At the r²SCAN+rVV10 level, Gd7RuI12 in R-3 shows a mean Bader charge on gadolinium atoms of 1.57 e, a mean Bader charge on ruthenium atoms of -2.60 e and a mean Bader charge on iodine atoms of -0.70 e.
According to r²SCAN+rVV10, C$_{4}$H$_{8}$Br$_{2}$N$_{4}$ in P2$_{1}$/c has a mean Bader charge on carbon atoms of 0.61 e, a mean Bader charge on hydrogen atoms of 0.22 e, a mean Bader charge on nitrogen atoms of -0.83 e and a mean Bader charge on bromine atoms of -0.46 e.
According to r2SCAN, CaY$_{2}$Au$_{3}$ in P4/mmm has a mean Bader charge on calcium atoms of 1.39 e, a mean Bader charge on yttrium atoms of 1.74 e and a mean Bader charge on gold atoms of -1.63 e.
According to r2SCAN, Sc$_{5}$NbRu$_{6}$ in Immm has a mean Bader charge on scandium atoms of 1.49 e, a mean Bader charge on niobium atoms of 1.13 e and a mean Bader charge on ruthenium atoms of -1.43 e.